DFT results

| Crystal | Symmetry | System | Theory | Remark | Result | expt. |
|---|---|---|---|---|---|---|
| Cd8Al | I4/mmm | - | r2SCAN meta-GGA | without LO-TO splitting | highest-frequency Γ mode without LO–TO splitting 152 cm-1 | - |
| rhombohedral KNbO3 | - | uniaxial strain ∥ [1-100]: +1.5%, transverse dimensions constant | r2SCAN meta-GGA | - | lowest optical-branch frequency at the BZ center (negative for an imaginary mode) 172.5 cm-1; mean clamped-ion dielectric constant 4.780; long-wavelength index of refraction (isotropic average) 2.186 | unstrained KNbO3 (Amm2): electronic permittivity = 4.69, refractive index = 2.2 (single crystal, at 633 nm) |